Fe2GeO4 [Fd-3m], temperature: 300, grain: 1; HSE06; 4-phonon scattering normalised by total scattering for heat-transporting modes at 300 K (phonon Boltzmann equation, HSE06 hybrid DFT) 3.6 %; MFP below which phonons contribute 50% of κ_lat at 300 K (HSE06, BTE) 40.1 nm
Ge2SeS [P21/m]; Boltzmann equation in r2SCAN+rVV10; ratio of coherence conductivity κc to total lattice thermal conductivity κL at 300 K (BTE with the r2SCAN functional) 2.00 %; max-to-min anisotropy ratio of the phonon thermal conductivity at 300 K from r²SCAN BTE calculations 6.73; lattice thermal conductivity along the least conductive direction at 300 K (BTE, r2SCAN) 1.24 W/m-K; r2SCAN Boltzmann-equation mean phonon linewidth relative to frequency at 300 K 1.30 %; r²SCAN+rVV10 κl,avg at T = 300 K 4.26 W/m-K
ScRh5 [Cmmm]; r2SCAN+rVV10; volume 14.3 Å^3/atom
Hf2(CN2)N2 [P-3m1]; rev-vdW-DF2; formation enthalpy -1.22 eV atom⁻¹